First-principles data

When Ga impurity at the Σ9 (221)[11̄0] symmetric tilt grain boundary in face-centered cubic Al (substituting for Al 3.9 Å from the boundary plane, one solute atom per 0.96 nm²) is calculated with DFT-r2SCAN (remark: this method missed its lab check), the segregation energy from a substitutional site in bulk Al (negative if bound) is -0.02 eV.